HfWO4 (P2/c) by r2SCAN → density 9.94 g/cm³, energy above competing phases 209 meV/atom, cohesive energy 7.02 eV/atom
SeI3 (C2/m) by optB86b-vdW → formation energy 0.00 eV per atom
monoclinic CaLaO4 (Cm, #8) by HSE06 → computed least direct gap 1.81 eV
L21 InMnPd2 by r2SCAN → shear modulus 33 GPa, Young's modulus 92 GPa
orthorhombic CoSc5 (010) (Cmcm, #63) by r2SCAN → surface energy 1.19 J/m²
orthorhombic CrVO4 (Cmcm) by DFT (HSE06) → band gap of the HSE06 run from which G0W0 starts 3.79 eV
orthorhombic LiO4SiV (Cmcm, #63) by r2SCAN+U+rVV10 → net magnetic moment 0.00 μB per atom
tetragonal GaTe2Tl (I4/mcm, #140) by G₀W₀@r2SCAN (with r2SCAN's spin-orbit coupling added) → computed least direct gap by G0W0 with spin-orbit coupling 1.17 eV, computed excess of the least direct gap over the band gap by G0W0 with spin-orbit coupling 0.00 eV
hexagonal Co4FeTh (20-21) (P-6m2, #187) by r2SCAN → surface energy 1.99 J/m²
η-carbide CMn3Mo3 by r2SCAN+DMFT at 600 K with a fixed double counting → magnetic ions' share of the states at the poorer edge of the gap by DMFT, taken as 0 if there is no gap or a wide band sets it 0.00 %
hexagonal MnS8Ta4 (0001) (P63/mmc, #194), another cut by r2SCAN → surface energy 0.52 J/m²
Zn2SiTe4 (I-42m) by r2SCAN+rVV10 → net magnetic moment 0.00 μB per atom